Calculated properties

With scalar-relativistic ωB97M-V, we obtain for the helium–molybdenum neutral-atom pair in isolation (lowest-energy electronic solution found, head-on encounter, energy as ECM) (remark: not checked against measurements) a classical turning point at 1000 eV of 0.2626 angstrom and a classical turning point at 3000 eV of 0.1476 angstrom.
Calculations on gaseous ZrCp(NMe2) (name: (cyclopentadienyl)(dimethylamido)zirconium) with binary-encounter-Bethe (BEB) theory on Hartree-Fock orbitals with an ωB97M-V threshold (remark: not checked against measurements; Hartree-Fock's electronic state may differ from DFT's) yield an electron-impact ionisation rate coefficient for Maxwellian electrons at kT = 2 eV of 3e-15 m³/s, an electron-impact ionisation rate coefficient for Maxwellian electrons at kT = 3 eV of 1.3e-14 m³/s, an electron-impact ionisation rate coefficient for Maxwellian electrons at kT = 5 eV of 5.2e-14 m³/s and an electron-impact ionisation rate coefficient for Maxwellian electrons at kT = 10 eV of 2e-13 m³/s.
With HSE06-D3(BJ)//r2SCAN+rVV10, we obtain for the etch step (*O)SiCl3 + HCl(g) + H2O(g) → *OH + H2O(g) + SiCl4(g) (HCl breaking the last Si-O back bond, with H2O as the proton's relay; once the site has reacted with 2 HCl) on amorphous SiO2 with 4.1 OH per nm² (at the Si that starts bonded to O at 1.61, Cl at 2.01, Cl at 2.03 and Cl at 2.04 Å, whose 1.61 Å bond breaks, 1.45 nm² cell) (remark: one patch of a glass that a learned potential made; one site of one small amorphous model; the surface is metastable, as it has a lower form) a theoretical initial thin-slab band gap including surface states of 7.50 eV, a HOMO level of the slab before the etch step (E_vac = 0) of -9.00 eV, a vacuum-referenced lowest unoccupied eigenvalue of the slab prior to the step of -1.50 eV, a theoretical thin-slab band gap including surface states after the reaction step and removal of any gaseous product of 7.56 eV, an E_HOMO − E_vac of the slab (after the step, any gaseous product desorbed) of -8.95 eV and a slab LUMO energy vs. vacuum after reaction, with any gas-phase product removed of -1.39 eV.
With rev-vdW-DF2, we obtain for *Rh(CH2CHCH2)3 → *Rh(CH2CHCH2)2(CH2CHCH) + *H on Rh(111) predosed with oxygen to 5.1 atoms nm⁻² (supercell area of 1.57 nm²) a C-H bond length in the transition state (breaking bond) of 1.66 angstrom, a magnitude of the TS imaginary frequency with the slab atoms held fixed of 745 1/cm, a net Bader charge of the adsorbate at the transition state of 0.38 e and a zero-point energy correction to the forward activation energy of -0.16 eV.
Calculations on an O atom (bonded to 1 In, 1 Ga and 2 Zn at 1.87 to 2.20 Å) in InGaZnO4 (amorphous, quench rate = 270 K/ps) (defect-free, melt-quenched sample 1) with r2SCAN (remark: such values missed their lab check; a learned potential made the glass) yield a C_Q (e²qQ/h) of ¹⁷O of -2.18 MHz and a η (EFG) of 0.74.
With RPBE on rescaled r2SCAN geometries, we obtain for a free-standing 0.64 nm thick (001) film of TiSi2 in #70 (a < b < c setting, 3 atomic planes) (remark: not checked against measurements) an energy ΔE above the bulk crystalline phase (T = 0 K) of 0.491 eV/atom and a (E − E_bulk)/A at 0 K (A the nominal surface area) of 1.76 J/m^2.
With r2SCAN+rVV10, we obtain for a C atom (bonded to H and 2 N; C-N 1.33 to 1.35 Å) of intact adsorbed 1,2,4-triazole on clean TiN(100) (areal coverage of 0.86 per square nanometer) a d(C–H) of 1.08 angstrom and a Δz above the uppermost heavy atom of the adsorbate-free surface of 3.2 angstrom.
With ωB97X-D3(BJ), we obtain for the transition state of the gas-phase oxygen transfer CoCp(CO) + N2O → CoOCp(CO) + N2 (triplet path, step 2 of 2) a N–O separation for the bond that undergoes scission in the reaction of 1.50 angstrom, a MBO(N–O) for the bond broken during the reaction of 0.77, a separation of the cobalt and oxygen atoms between which the reaction forms a bond of 1.82 angstrom and a Co-O MBO (bond formed on reaction) of 0.81.